r2SCAN+rVV10 predicts that the reaction Se-Se + H2 → Se-H + H-Se of one molecule with one Se-Se bond in amorphous As2Se3 (at one 2.37 Å bond picked as typical, with the attacked Se bonded to 1 Se and 1 As, and the leaving Se to 1 Se and 1 As at an angle of 101° to the bond) (remark: this method missed its lab check on reaction energies; a learned potential made the glass) has a free energy of reaction (each gas at 1 bar, 25 °C) of 0.49 eV, a free energy of reaction (each gas at 1 bar, 400 °C) of 0.91 eV and a free energy of reaction (each gas at 1 bar, 900 °C) of 1.45 eV.
PBE0-D3(BJ) on r2SCAN+rVV10 geometries predicts that one He atom in amorphous phase of SnO2 (at one cell's lowest site, centred 2.34 Å from the nearest atom of the undisturbed glass, closest contact He to O 2.39 Å) (remark: not checked against measurements; a learned potential made the glass) has a solution energy (from the free gas, negative if bound) of 0.28 eV.
detailed balance with unit sticking on r2SCAN+rVV10//rev-vdW-DF2 gives the Al[N(CH3)2]3 adsorbate on the Al-terminated Ni2Al3(10-11) slab (remark: the same calculation in rev-vdW-DF2 missed its lab check on binding energies) a log10 of the desorption rate constant in s⁻¹ (200 °C) of -15.5, a log10 of the desorption rate constant in s⁻¹ (300 °C) of -9.5 and a log10 of the desorption rate constant in s⁻¹ (400 °C) of -5.3.
ωB97M-V/SMD//B3LYP-D4 predicts that the aqueous cleavage of the Si-N bond of Si(NH2)3-NH2 (a cluster model of silicon nitride) by water (2 further explicit waters, in pure water, associative path) (remark: this method missed its lab check; ωB97M-V's Si-N barriers are far below those from measured etch rates) has a Gibbs energy barrier at 25 °C (largest rise from the reactants or any minimum reached first) of 79.9 kJ/mol and a log10 of the Eyring rate per bond in s⁻¹ (25 °C, in pure water) of -1.2.
r2SCAN molecular dynamics gives one impact of a neutral 25 eV Ar atom on hydroxylated monoclinic HfO2(-111), with 2.3 terminal OH and 2.3 bridging OH per nm², after adding 3.1 HF per nm² (incident along the normal, aimed at a point 0.1 Å from the highest Hf atom, on a line that passes 0.69 Å from F 0.3 Å above the top and 0.10 Å from Hf 1.6 Å below the top, slab at 0 K, depths below the host's highest atom, negative above it) (remark: the total energy wasn't well conserved; one trajectory, not a mean) a kinetic energy of the projectile (at 1.2 fs) of 25.02 eV, a kinetic energy of the projectile (at 7.1 fs) of 24.88 eV, a kinetic energy of the projectile (at 13 fs) of 23.35 eV, a kinetic energy of the projectile (at 20.4 fs) of 13.89 eV, a kinetic energy of the projectile (at 29.8 fs) of 7.59 eV and a kinetic energy of the projectile (at 42 fs) of 4.56 eV.
r2SCAN+rVV10 gives the reaction Bi(CH3)3(g) → Bi(CH3)2* + CH3* (dissociative adsorption; Bi(CH3)2 goes to the As atom and CH3 to the Ga atom) at two bonded surface atoms (bare Ga and bare As) on clean GaAs (110) (1.35 nm² cell) a length of the new Bi-As bond in the product of 2.73 Å and a length of the new C-Ga bond in the product of 1.97 Å.
HSE06 gives the Zr_i defect in baddeleyite (ZrO2) (net spin 0 μB at charge +2 and 1 μB at charge +1) (remark: a lower electronic state was found; the host also self-traps holes; such energies were too low in their lab check) a vertical emission energy if radiative (hole capture at charge +1) of 3.29 eV and a vertical photoionization energy (hole release from charge +2) of 4.73 eV.
RPBE gives S-substituted Cu site at the metastable Al-terminal θ-CuAl2(001)–Ta-terminal WC-type TaN(0001) coincidence-lattice interface (one solute atom per 1.08 nm², matched at 3:15 surface cells, rotated by 15°, TaN strained by 0.1% and -3.7%) (remark: not checked against measurements; an idealized interface, with no sites tried inside the TaN; the clean interface may be only metastable) a segregation energy from its most stable form, off the lattice sites beside an empty Cu site, in bulk CuAl2 (negative if bound) (most stable site) of -1.48 eV.